Calculations on monoclinic Al₂InN₃ (Cm, no. 8) with GGA-PBE yield a min. Al–1NN distance of 1.860 Å and a maximum first-shell Al–neighbour separation r_max of 1.985 Å.